First-principles data

crystal & space group & system & theory & result \\
\hline
Ba2ZrTiN4 & P4mm & -1.2% biaxial strain in the (001) plane & DFT (r2SCAN) & total energy per atom referenced to zero strain 3.343 meV per atom; direction-averaged in-plane stress σip (positive for tension) -2.611 GPa \\
Mn2CoGa & F-43m & - & AM05 & near-Fermi-level density of states (DOS, window half-width ≈ 0.2 eV) 1.375 states/eV per atom; ⟨vF⟩ 1.730 10⁵ m/s; spin polarization near the Fermi level -38.65 %; highest spin moment of any atom 2.850 μ_B \\